First-principles data

## reaction TiI4* → TiI3* + I* on Al-terminated γ-TiAl(110) precovered with 17.5 Al per nm², supercell area of 1.37 nm²
harmonic transition-state theory on optB88-vdW//rev-vdW-DF2 results
remark: the same calculation in rev-vdW-DF2 missed its lab check on clean surfaces' barriers; may be too fast, as any rise to the separated fragments isn't counted; DFT didn't follow the whole path
log10 of the reactive sticking probability at 300 °C: 0.0

## decomposition of SiH3F* into SiH2F* and H* over Ni/Si-terminated NiSi(010) (lattice constants ordered b < a < c)
harmonic transition-state theory on r2SCAN+rVV10//rev-vdW-DF2 results
remark: the same calculation in rev-vdW-DF2 missed its lab check on barriers; the barrier may be too low, as DFT didn't follow the whole path
log10 of the forward rate constant in s⁻¹ at 200 °C: 11.5
log10 of the forward rate constant in s⁻¹ at 300 °C: 11.8
log10 of the forward rate constant in s⁻¹ at 400 °C: 12.1
log10 of the reactive sticking probability at 300 °C: 0.0

## elementary step Cu(hfac)(cod)* → Cu(cyclo[CH2CH2CHCHCH2CHCHCH])(hfac)* + H* on θ-CuAl2(001) (Al termination) precovered with 3.8 CH3/nm², 1.83 nm² cell, cod: 1,5-cyclooctadiene, hfac: hexafluoroacetylacetonate
RPBE//rev-vdW-DF2 results
remark: the surface itself rearranges; the search may have missed a lower arrangement of the layer
E_a,app (from the gas-phase reactant): 1.47 eV

## Fe_2 cluster on bare TiSi2(001) with the C54 (Strukturbericht) structure, lowest-energy motif found, surface reactions not excluded
r2SCAN+rVV10 results
remark: may include a change of the surface itself; it reacts with the surface, and a lower structure may well be missing; the thin slab distorts; the surface is metastable, as it has a lower form
minimum Fe–Fe distance within the cluster: 2.30 Å
closest contact with a surface Si atom: 2.20 Å
Σq_Bader over the cluster atoms: -1.08 e
net spin magnetization of the cluster by Hirshfeld partitioning: 4.0 μB
energy to detach the cluster from the support with its shape held frozen (positive if bound): 8.05 eV

## (000-1) face of 4H-SiC with one H on each top C atom, after adsorbing 3.1 HCl units per nm², 0.98 nm² supercell
r2SCAN+rVV10 results
remark: a rebuilt layer, which a real surface needn't reach; on the hexagonally stacked one of this polytype's two terraces
mean Bader charge per added chlorine atom bonded to 1 Si: -0.77 e
mean Cl-Si bond length for added Cl bonded to 1 Si: 2.059 Å

## interstitial H in amorphous In-Al-Zn oxide (In:Al:Zn = 3:1:2), mean over O sites bonded to 2 In + 1 Zn
r2SCAN results
remark: a learned potential made the glass; not checked against measurements
energy relative to the average O site, charge +1: -0.39 eV

## α-cristobalite SiO2(101) surface with 4.9 single silanol groups per nm², band of the O-H stretch of weakly hydrogen-bonded OH bonded to Si (one mode per cell) at the reacting site before the step Al-O-H* + Hf(NMe2)4 → Al-O-Hf(NMe2)3* + HNMe2 (earlier: AlMe3 monomer binds at O-H and loses Me as CH4, then H2O replaces the grafted group's Me with OH, releasing CH4 (twice)), 1.6 nm² surface cell
rev-vdW-DF2 results
mean bond distance of the stretching bonds: 0.974 Å

## clean (110)-oriented GaAs surface, O atom (bonded to C, and to Ga of the surface) of intact adsorbed hexafluoroacetylacetone (enol), coverage 0.74 × 10¹⁴ cm⁻²
r2SCAN+rVV10 results
internuclear distance of the oxygen-carbon bond: 1.31 Å
O–Ga bond length to the surface: 1.88 Å
height above the topmost non-hydrogen atom of the adsorbate-free surface: 1.3 Å

## trisilylamine adsorbed on GaN(0001), with NH2 on three in four of the top Ga atoms and NH3 on the rest, coverage 0.95 per nm², intact
r2SCAN+rVV10 results
remark: not checked against measurements; the slab has an unscreened polarization field
adsorption energy E_ads (negative = exothermic): -0.51 eV

## TS for inward diffusion of Cl at Al-terminated Al3Ti(110), 1.4 chlorine atoms per square nanometre, between its most stable site on the surface and its most stable site 2.15 to 5 Å down
rev-vdW-DF2 results
remark: the saddle leads to a state with a displaced host atom
z(Cl) − z(top atoms of clean surface): -5.05 Å
shortest Cl–Al distance: 2.13 Å
shortest Cl–Ti distance: 2.29 Å
q_Bader(Cl): -1.40 e

## diamond cubic Si (space group Fd-3m), Ge on Si's site next to interstitial F, net spin 1 μB at charge 0 and 0 μB at charge -1, in a metastable form at charge 0
HISS results
remark: one charge is never the lowest (negative U); the pair isn't bound at some charges; from an extrapolated curve; such values missed their lab check
Franck–Condon energy E_FC in final charge state 0, from the ground-state geometry of initial charge state -1: 0.28 eV
dimensionless Huang–Rhys coupling constant S for the defect relaxing in charge state 0 from its charge -1 geometry: 10

## h-BN (space group P63/mmc), Mg on B's site next to N on B's site, at the measured lattice, charge +2, spin 1/2, about C1 symmetry, nucleus: N with 2 B at 1.39 to 1.42 Å and 1 Mg at 1.94 Å, 2.66 Å from the atom with the most spin
DD-PBE0 on HSE06 geometries results
a_iso(¹⁴N): 31.0 MHz
axial part b of the ¹⁴N hyperfine interaction (A∥ = a_iso + 2b): 8.25 MHz
¹⁴N quadrupole coupling constant e²qQ/h: -1.86 MHz
spin density integrated over the atom's Voronoi cell: 0.154 electrons

## InGaZnO4 in a low-density amorphous state at 5.53 g/cm³, O atom (of a hydroxyl; neighbours Zn at 2.05 Å (which has 4 O), In at 2.16 Å (6 O), In at 2.57 Å (6 O); H at 0.968 Å; 0.97 Å from the defect) at interstitial H (charge +1; as a hydroxyl; nearest metals Zn at 2.4 Å, In at 2.6 Å, In at 2.7 Å, Ga at 2.9 Å and In at 3.4 Å), 1 eV line broadening, absolute energy scale set by the measured peak of ZnO
r2SCAN with a full core hole results
remark: such values missed their lab check; a learned potential made the glass; includes a lasting rearrangement of the glass
E_onset (O K-edge, σ = 0.25 Mb): 533.00 eV
O K-edge absorption centroid position in the 528–548 eV window: 539.29 eV
energy of the 1st of 2 peaks in the oxygen K-edge X-ray absorption spectrum: 535.5 eV
O K-edge photoabsorption peak location (no. 2 of 2): 540.4 eV

## amorphous In-Zn-O with In:Zn = 1:1, Zn atom (bonded to 4 O; 3.96 Å from the defect) at interstitial H (charge +1; as a hydroxyl; nearest metals Zn at 2.5 Å, Zn at 2.5 Å, In at 2.6 Å, Zn at 2.9 Å and Zn at 2.9 Å)
LAK on r2SCAN geometries results
remark: such values missed their lab check; a learned potential made the glass
electric quadrupole interaction constant C_Q(⁶⁷Zn): -26.3 MHz

## bare α-Al2O3(1-102), surface Al atom (bonded to 5 O, and to Cl of the adsorbate; 0.3 Å below the adsorbate-free surface's top heavy atom) beside intact adsorbed SiMe3Cl, coverage 0.82 per nm²
r2SCAN ΔSCF on r2SCAN+rVV10 geometries results
remark: its lab check passed, but had no case like this; at best metastable, as a reacted form is lower
ΔBE(Al 2p3/2) vs. the substrate peak: 0.23 eV
Al 2p3/2 core-level shift excluding final-state screening, relative to the same line of the substrate: 0.19 eV
relaxation contribution to the Al 2p3/2 chemical shift with respect to the substrate peak: 0.04 eV

## protolytic elimination of CH4 from In(CH3O)2(CH3) + CH3OH to form In(CH3O)3 in the gas phase
transition-state theory with Eckart tunneling on PW6B95-D3(BJ)//ωB97X-D3(BJ) results
remark: the same calculation in ωB97M-V missed its lab check on rates
log10 of the high-pressure-limit rate constant (cm³ molecule⁻¹ s⁻¹) at 100 °C: -25.1
log10 of the high-pressure-limit rate constant (cm³ molecule⁻¹ s⁻¹) at 200 °C: -23.0
log10 of the high-pressure-limit rate constant (cm³ molecule⁻¹ s⁻¹) at 300 °C: -21.5
log10 of the high-pressure-limit rate constant (cm³ molecule⁻¹ s⁻¹) at 400 °C: -20.5

## Zn2SnO4 (P4122) with 12.5% of the Zn sites occupied by Ce (3.1×10²¹ cm⁻³), periodic neutral impurity centers, 4 O in the first coordination shell, pristine r2SCAN lattice vectors, non-SOC calculation
TASK on r2SCAN geometries results
remark: not checked against measurements
mean energy of the lowest majority-spin Ce f level in the conduction band (above the valence band edge): 4.14 eV
bottom of the lowest majority-spin Ce f level in the conduction band (above the valence band edge): 4.12 eV
top of the lowest majority-spin Ce f level in the conduction band (above the valence band edge): 4.15 eV
filling of the lowest majority-spin Ce f level in the conduction band: 100 %
share on Ce of the lowest majority-spin Ce f level in the conduction band: 98 %

## H-covered diamond (110) surface, reaction Cl(g) + H* → HCl(g) (abstraction by a radical) at a surface C atom, 1.07 nm² supercell
HSE06-D3(BJ)//r2SCAN+rVV10 with a ωB97M-V cluster correction results
remark: not checked against measurements
energy of reaction between isolated reactants and isolated products: -0.17 eV

## bare monoclinic WO3(001), etch step CCl4(g) → CCl3 (near the surface, with no covalent bond to it) + Cl (on 1 W), where the CCl3 is held as a cation (CCl4 breaking its C-Cl bond), 1.08 nm² cell
transition-state theory on r2SCAN+rVV10 results
remark: not checked against measurements; the saddle may be that of another motion
log10 of the rate in s⁻¹ at which a free site reacts over the barrier with the gas at 1 Torr, 25 °C: -10.3
log10 of the rate in s⁻¹ at which a free site reacts over the barrier with the gas at 1 Torr, 250 °C: -5.0
log10 of the rate in s⁻¹ at which a free site reacts over the barrier with the gas at 1 Torr, 600 °C: -2.1
log10 of the rate constant (s⁻¹) from the adsorbed state at 25 °C: -7.8
log10 of the rate constant (s⁻¹) from the adsorbed state at 250 °C: 1.1
log10 of the rate constant (s⁻¹) from the adsorbed state at 600 °C: 5.8

## rutile GeO2, point defect Tc(Ge), charge +2, spin 1/2, about D2h symmetry, nucleus: Ge with 6 O at 1.84 to 1.92 Å, 2.96 Å from the atom with the most spin, mean of 2 alike
HSE06 results
remark: the isotropic part lacks core polarization
⁷³Ge isotropic HF parameter a: -31.9 MHz
b(⁷³Ge) (hyperfine tensor with A∥ = a + 2b): -1.29 MHz

## MgZnO2 (Pmc2₁) with In replacing 3.12% of the Mg atoms, a dopant density of 6.6×10²⁰ cm⁻³, ordered-alloy model without spin-orbit coupling, periodic arrangement of neutral dopant atoms, undoped bulk r2SCAN cell dimensions
r2SCAN results
remark: not checked against measurements
Fermi level position above the CBM (pristine host, same electron density, compensating jellium): 0.754 eV

## vapor-phase oxidative addition Ir(Me-amd)(CO) + SiH2Cl2 ⟶ Ir(Me-amd)(SiH2Cl)Cl(CO), Me-amd: N,N'-dimethylacetamidinate
ωB97X-D3(BJ) results
Hirshfeld charge on Ir in the product: 0.18 e

## m-HfO2, nearest-neighbor W(Hf)–V(O) pair, charge -1, spin 3/2, on the O site with 3 Hf at a mean 2.08 Å, about C1 symmetry, nucleus: Hf with 7 O at 2.07 to 2.27 Å, 3.51 Å from the atom with the most spin
DD-PBE0 on HSE06 geometries results
spin density integrated over the atom's Voronoi cell: 0.012 electrons

## amorphous In-Ga-Zn oxide (In:Ga:Zn = 1:2:1), O atom (bonded to 2 In and 2 Ga; 2.78 Å from the defect) at interstitial H (charge +1; as a hydroxyl; nearest metals Ga at 2.3 Å, Ga at 2.6 Å, In at 2.7 Å, Ga at 2.8 Å and In at 3.0 Å)
HSE06 on r2SCAN geometries results
remark: such values missed their lab check; a learned potential made the glass
¹⁷O QCC (C_Q): -2.20 MHz

## gas-phase insertion reaction of SiF2 with NiCl2 giving Ni(SiClF2)Cl
PW6B95-D3(BJ)//ωB97X-D3(BJ) results
remark: the same calculation in ωB97M-V missed its lab check on activation energies; spin-contaminated
ΔH‡ (298 K, singlet path, vs. separated reactants): 11.1 kJ mol⁻¹

## zinc-blende Si0.5Ge0.5 (space group F-43m), point defect Nb(Si), ordered alloy, charge state -1, spin S = 1, near-Td
HSE06 results
spin population summed over all Ge atoms: 0.21 electrons
spin population summed over all Nb atoms: 1.61 electrons
spin population summed over all Si atoms: 0.18 electrons

## ZnTe:In (F-43m, N_In = 2.8×10²⁰ cm⁻³, 1.56% of Zn sites), without spin-orbit coupling, r2SCAN+rVV10 cell size and shape kept as before doping, periodically spaced neutral dopants
TASK on r2SCAN geometries results
remark: not checked against measurements
CBM-referenced L-valley energy of the dopant-free host: 0.262 eV

## Ru_i in amorphous TeO2, charge state +2, E_F at midgap, averaged over the lowest-energy site of each cell
HSE06 on r2SCAN geometries results
remark: not checked against measurements; a learned potential made the glass
formation energy with μ_Ru set to the energy of an isolated Ru atom: -4.16 eV

## a-In–Ga–Zn–O with cation ratio In:Ga:Zn = 4:1:1, O atom (bonded to 2 In and 1 Ga; 3.51 Å from the defect) at interstitial H (charge +1; as a hydroxyl; nearest metals Zn at 2.4 Å, Ga at 2.5 Å, In at 2.6 Å, In at 2.8 Å and In at 2.9 Å)
HSE06 on r2SCAN geometries results
remark: such values missed their lab check; a learned potential made the glass
¹⁷O QCC (C_Q): 4.88 MHz

## polar orthorhombic (Pca21) Hf0.5Zr0.5O2 with Mg on 3.12% of the cation sites and W on 3.12% of the cation sites, 0 GPa, one Hf15Zr15MgWO64 quasirandom supercell, spatially uniform +P to −P switching, cross-plane oxygen motion through Pbcm
r2SCAN results
remark: not checked against measurements
energy barrier to polarisation reversal, ΔE_b: 159.5 meV per formula unit
energy difference between the reversed and initial states at fixed dopant positions: -0.3 meV per formula unit
c-axis spontaneous polarization, half the polarization change on switching: 70.3 μC/cm2

## Ir(acac)3* → Ir(CH3C(O)CC(CH3)O)(acac)2* + H* on acac-modified Ir(211) (acac coverage 1.1 nm⁻²), 1.82 nm² cell, acac: acetylacetonate
r2SCAN+rVV10//rev-vdW-DF2 results
remark: the same calculation in rev-vdW-DF2 missed its lab check on clean surfaces' barriers; any barrier to entering the layer is left out
E_a,app (from the gas-phase reactant): -2.39 eV

## baddeleyite (O2Zr), nearest-neighbor Ge(Zr)–Ti(Zr) pair, charge +1, spin 1/2, about C1 symmetry, nucleus: Zr with 7 O at 2.02 to 2.32 Å, 2.23 Å from the atom with the most spin
HSE06 results
remark: a lower, rearranged state exists
⁹¹Zr nuclear quadrupole coupling constant (NQCC): -29.7 MHz
nuclear quadrupole coupling asymmetry η: 0.51
spin density integrated over the atom's Voronoi cell: -0.007 electrons
integrated s spin density inside the atomic PAW sphere: -0.002 electrons
integrated d spin density inside the atomic PAW sphere: -0.006 electrons